DFT results

r²SCAN predicts that Y2CoAl3 (P63/mmc, hexagonal) has an Y 4d orbital occupancy per atom of 2.2, a normalized first moment of the occupied Y 4d projected density of states about EF of -2.00 eV, a Co 3d orbital occupancy per atom of 7.8, a normalized first moment of the occupied Co 3d projected density of states about EF of -1.81 eV, an Al 3p orbital occupancy per atom of 2.4 and a normalized first moment of the occupied Al 3p projected density of states about EF of -2.83 eV.

r²SCAN gives Yb4Rh7As6 (Im-3m, cubic) a ΔEf of -1.00 eV/atom.

r²SCAN gives Cs2LiRuH6 (P-3m1) a local magnetic moment on Ru of 0.52 μ_B.

r²SCAN shifted to the HSE06 gap gives calcium tellurate (P2/c, monoclinic) a refractive index at 589 nm in a direction 22° from the a axis of 1.86, a b-axis refractive index at 589 nm of 1.89 and a refractive index at 589 nm at 26° to the c axis of 1.93.

r²SCAN predicts that Cu7Zn4Ge (P-1, triclinic) has an average Bader volume per Cu atom of 12.2 Å3, an average Bader volume per Zn atom of 12.1 Å3 and an average Bader volume per Ge atom of 15.1 Å3.

r²SCAN predicts that Mn2CoPtN (P4/mmm) has a Mn 3d orbital occupancy per atom of 5.5, a normalized first moment of the occupied Mn 3d projected density of states about EF of -3.09 eV, a Co 3d orbital occupancy per atom of 7.6, a normalized first moment of the occupied Co 3d projected density of states about EF of -2.25 eV, a Pt 5d orbital occupancy per atom of 9.2 and a normalized first moment of the occupied Pt 5d projected density of states about EF of -3.26 eV.

r²SCAN+rVV10 predicts that C16H24N6O6S2 (P-1) has a b-axis hole effective mass of 3.2 m0 and a mh at 28° to [100] of 43 m0.

r²SCAN + SOC predicts that KLi3Th2Se6 (C2/m, monoclinic) has a magnitude of the valence-band spin splitting of 0.00 meV, a linear spin-splitting coefficient for holes of 0.00 eV Å, a conduction-band spin splitting Δc of 0.00 meV and a spin-splitting coefficient αCB of 0.00 eV Å.